Calculated properties

- NO adsorbed on Si(100)-(2×1), with one F on each dimer atom, coverage 0.85 per nm², reacted: its N on 2 Si, its O on 1 Si, inserted into a surface bond, and in the surface 2 Si-Si bonds opened: HSE06-D3//r2SCAN+rVV10 (remark: not checked against measurements; other products may be lower) reactive adsorption energy relative to the gas-phase molecule (negative = exothermic) -1.76 eV
- a-InGaZnO₄ (low density, 5.24 g/cc), O atom (bonded to 2 Ga and 1 Zn; 2.57 Å from the defect) at interstitial H (charge -1; as a hydroxyl; nearest metals Ga at 2.4 Å, Zn at 2.5 Å, Ga at 2.6 Å, Zn at 2.6 Å and Zn at 3.0 Å): r2SCAN (remark: such values missed their lab check; a learned potential made the glass; metals trap two of the electrons, and in HSE06 such forms are almost never as stable as charge +1; includes a lasting rearrangement of the glass) NQCC C_Q for ¹⁷O 4.68 MHz, quadrupolar asymmetry 0.72
- InCl₃ on the 0.25 ML hcp-O (2×2) precovered Ru(0001) surface, coverage 0.99 per nm², reacted: split into In (on Ru) and 3 × Cl (on Ru), 3 In-Cl bonds opened: rev-vdW-DF2 (remark: not checked against measurements; counts from the monomer, though the vapour can be largely dimers; other products may be lower) reactive adsorption energy relative to the gas-phase molecule (negative = exothermic) -3.31 eV
- gaseous SnOI2, name: diiodooxotin: ωB97M-V//ωB97X-D3(BJ) weight of O-centered 2p orbitals in the vertical-ionization hole orbital 88 %, weight of I-centered 5p orbitals in the vertical-ionization hole orbital 8 %, √⟨r²⟩ of the orbital emptied upon vertical ionization 1.4 Å
- gas-phase dissociation SiMe(OMe)2 → SiMe(OMe) + OCH3: r2SCAN-D4//ωB97X-D3(BJ) (remark: not checked against measurements) bond dissociation energy D_0 3.39 eV
- β-Si3N4(0001) with 6.0 NH2 and 6.0 NH per nm², reaction N-H* + SiH3(NSi2H6) → N-SiH2(NSi2H6)* + H2 (first ligand exchange), 1.50 nm² cell: ωB97M-V//r2SCAN+rVV10 with a CCSD(T) cluster correction (remark: r2SCAN+rVV10 missed its lab check on barriers) barrier height referenced to the adsorbed state 1.49 eV, E_TS relative to separated reactants 0.95 eV, reverse barrier from the adsorbed products 1.70 eV
- β-Ga2O3 (C2/m), interstitial C: r2SCAN nearest-neighbor C-O distance (charge state +4) 1.25 Å, nearest-neighbor C-O distance (charge state +2) 1.26 Å, nearest-neighbor C-O distance (charge state 0) 1.26 Å
- MoO₂I(a) → MoOI(a) + O(a) on the Si-terminated (112) face of the tetragonal polymorph of MoSi₂: RPBE//rev-vdW-DF2 (remark: the surface itself rearranges; only an estimate, as no saddle converged) forward barrier E_a,fwd, referenced to the adsorbed reactant 0.74 eV
- [MoCl₂(OH)₂(H₂O)₂]⁻ dissolved in water, octahedral, quartet: ωB97M-V/SMD//B3LYP-D4 with no outer waters ε_HOMO -7.276 eV, ε_LUMO (orbital may be diffuse) 0.607 eV, solvation free energy (continuum model) -363.0 kJ/mol, dipole moment in the center-of-mass frame 13.74 D
- Ti(OiPr)4 adsorbed on bare monoclinic HfO2(-111), coverage 0.57 per nm², intact: r2SCAN+rVV10 minimum O-Hf distance between adsorbate O and surface Hf 2.23 Å, minimum Ti-O distance between adsorbate Ti and surface O 1.97 Å, largest-magnitude change in Ti-O bond length on adsorption (signed) 0.151 Å, largest-magnitude change in C-O bond length on adsorption (signed) 0.038 Å
- amorphous SiO2, reaction Si-O + HBr → Si-Br + H-O of one molecule with one Si-O bond, at one 1.62 Å bond picked as typical, with the attacked Si bonded to 4 O, and the leaving O to 2 Si at an angle of 128° to the bond: rev-vdW-DF2 on r2SCAN+rVV10 geometries (remark: the same calculation in r2SCAN+rVV10 missed its lab check on reaction energies; a learned potential made the glass) reaction energy relative to the gas-phase molecule and the pristine glass (negative = exothermic) 1.19 eV
- the second intermediate in the aqueous cleavage of the Si-O bond of Si(OSiH3)F2-OSiH3 (a cluster model of SiO2) by water (helped by H3PO4), 3 further explicit waters, etchant at 1 mol/L, associative path; at this point: adduct: B3LYP-D4/C-PCM internuclear distance of the scissile Si–O bond to the leaving group 1.668 Å